Computed values

Task: estimate the DFT-r2SCAN result for the (001) surface of α-cristobalite GeO2 (space group P41212) (ending in O over Ge).
Answer: surface energy 1.68 J/m²

Q: What does DFT-r2SCAN give for alpha-NaFeO2-type SrHfN₂(101̄4) (outermost layer N, subsurface SrHf)?
A: The surface energy is 0.82 J/m².

Q: What does r2SCAN+rVV10 give for Pd(SO₄)₂(100) (space group C2/m, #12) (outermost layer O, subsurface S, O and 2 O)?
A: The surface energy is 0.16 J/m².

Q: What does DFT-r2SCAN give for a (011̄2)-oriented surface of ZnIrF₆ (zinc iridium fluoride) (space group R3̄, #148) (outermost layer F, subsurface 2 F)?
A: The surface energy is 0.34 J/m².

Q: What does r2SCAN+rVV10 give for the (001) surface of Sr3SbP (space group Pnma) (ending in 2 Sr over Sr)?
A: The surface energy is 0.71 J/m².

Task: estimate the DFT-r2SCAN result for the (110) surface of Cu7Ag (space group Cmmm) (ending in half a plane of Ag over Cu).
Answer: surface energy 1.59 J/m²

Q: What does r2SCAN+rVV10 give for Sr₃Se₂S(101̄0) (space group P3̄m1, #164) (outermost layer Sr (out of SrSe), subsurface Se (out of SrSe) and SrS)?
A: The surface energy is 1.10 J/m².

Q: What does r2SCAN+U give for a (100)-oriented surface of TiVF₆ (titanium vanadium fluoride) (space group Fm3̄m, #225) (outermost layer F, subsurface TiVF₄)?
A: The surface energy is 0.50 J/m².

Task: estimate the DFT-r2SCAN result for the (201) surface of SrO2 (space group Pnma) (ending in O over Sr).
Answer: surface energy 0.48 J/m²

Task: estimate the DFT-r2SCAN result for the (110) surface of RhSbS (space group P213) (ending in S over Rh).
Answer: surface energy 1.40 J/m²

Task: estimate the DFT-r2SCAN result for a (210)-oriented surface of TiNiP (titanium nickel phosphide) (space group Pnma, #62) (outermost layer P, subsurface Ti).
Answer: surface energy 1.63 J/m²

Task: estimate the DFT-r2SCAN result for a (100)-oriented surface of Zr-Ti-Ga compound ZrTi₂Ga₄ (space group I4/mmm, #139) (outermost layer 2 Ga, subsurface ZrTi₂).
Answer: surface energy 1.90 J/m²

Task: estimate the DFT-r2SCAN result for the (0001) surface of CuAsO3 (space group R-3) (ending in Cu over 3 O).
Answer: surface energy 0.20 J/m²

Q: What does DFT-r2SCAN give for Ti₃SiN(010) (space group Cmcm, #63) (outermost layer a half layer of Si, subsurface a half layer of Si and 2 Ti)?
A: The surface energy is 2.48 J/m².

Task: estimate the DFT-r2SCAN result for a (111)-oriented surface of Rh-Ga compound RhGa₃ (space group P4₂/mnm, #136) (outermost layer a half layer of Ga, subsurface Ga).
Answer: surface energy 0.91 J/m²

Q: What does DFT-r2SCAN give for the (010) surface of Y3Zn3Al2 (space group Cmcm) (ending in 2 Y over 2 Zn)?
A: The surface energy is 1.03 J/m².

Task: estimate the DFT-r2SCAN result for GaRuSbO₆(100) (space group P4₂nm, #102) (outermost layer 3 O, subsurface GaRuSb).
Answer: surface energy 1.54 J/m²

Task: estimate the r2SCAN+rVV10 result for C₁₈H₁₂Dy₂O₁₄(110) (space group P1̄, #2) (outermost layer H (out of HO), subsurface O (out of HO), a half layer of H, H (out of HO), O (out of HO) and 2 C).
Answer: surface energy 0.39 J/m²

Task: estimate the DFT-r2SCAN result for a (101̄0)-oriented surface of Sc-Ru-Al compound Sc₂RuAl₃ (space group P6₃/mmc, #194) (outermost layer Sc₂Al, subsurface 2 Al).
Answer: surface energy 1.49 J/m²

Task: estimate the DFT-r2SCAN result for a (010)-oriented surface of ZnAs (zinc arsenide) (space group Pbca, #61) (outermost layer Zn, subsurface As).
Answer: surface energy 0.60 J/m²

Task: estimate the r2SCAN+rVV10 result for a (111)-oriented surface of CsCdAuS₂ (cesium cadmium gold sulfide) (space group Cmme, #67) (outermost layer a half layer of Au, subsurface Cs).
Answer: surface energy 0.58 J/m²

Q: What does DFT-r2SCAN give for a (001)-oriented surface of La-Au-Sn compound La₂AuSn₂ (space group C2/m, #12) (outermost layer Sn, subsurface Au)?
A: The surface energy is 0.78 J/m².

Q: What does r2SCAN+rVV10 give for CuSb₆O₈(SO₄)₂(001) (space group P1̄, #2) (outermost layer O, subsurface O and S)?
A: The surface energy is 0.28 J/m².

Task: estimate the r2SCAN+rVV10 result for InGeTe₃(101̄3) (space group P3̄1m, #162) (outermost layer Te, subsurface Te, a half layer of Ge, Te, In, Te and Te).
Answer: surface energy 0.25 J/m²

Task: estimate the DFT-r2SCAN result for a (101)-oriented surface of Ca₂ZnN₂ (calcium zinc nitride) (space group I4/mmm, #139) (outermost layer Ca, subsurface N).
Answer: surface energy 1.26 J/m²

Task: estimate the DFT-r2SCAN result for the (101) surface of Zr5Si4 (space group P41212) (ending in 2 Si over Zr).
Answer: surface energy 1.89 J/m²

Task: estimate the DFT-r2SCAN result for a (103)-oriented surface of HoOs₂Si₂ (holmium osmium silicide) (space group I4/mmm, #139) (outermost layer Os, subsurface Si).
Answer: surface energy 2.01 J/m²

Q: What does r2SCAN+rVV10 give for MoSbOF₉(102̄) (space group P2₁/c, #14) (outermost layer F, subsurface F)?
A: The surface energy is 0.13 J/m².

Q: What does DFT-r2SCAN give for a (110)-oriented surface of Ba₃SrIr₂O₉ (barium strontium iridium oxide) (space group C2/c, #15) (outermost layer a half layer of Ba₂Sr₂, subsurface O)?
A: The surface energy is 0.94 J/m².

Q: What does DFT-r2SCAN give for a (101̄2)-oriented surface of CrB₂ (chromium boride) (space group P6₃/mmc, #194) (outermost layer Cr, subsurface B)?
A: The surface energy is 2.67 J/m².

Task: estimate the DFT-r2SCAN result for a (001)-oriented surface of La₅MgRe₃O₁₆ (lanthanum magnesium rhenium oxide) (space group P1̄, #2) (outermost layer a half layer of La, subsurface O).
Answer: surface energy 1.36 J/m²

Task: estimate the r2SCAN+rVV10 result for a (101̄2)-oriented surface of BaCa₂Se₃ (barium calcium selenide) (space group P3̄m1, #164) (outermost layer BaCa₂Se₃, subsurface BaCa₂Se₃).
Answer: surface energy 0.49 J/m²